Calculated properties

| Crystal | Space group | Case | Theory | Remark | Result |
|---|---|---|---|---|---|
| Zn2PdNi | P4/mmm | - | vdW-DF2 | doubtful | density of states within about 0.2 eV of the Fermi energy 0.339 states/eV per atom; mean Fermi speed 6.597 10⁵ m/s |
| chalcopyrite CdSiAs2 | - | +4.5% shear strain between [110] and [001] | GGA-PBEsol | - | energy difference ΔE with respect to the unstrained lattice 6.572 meV atom⁻¹; σ_shear 1.974 GPa |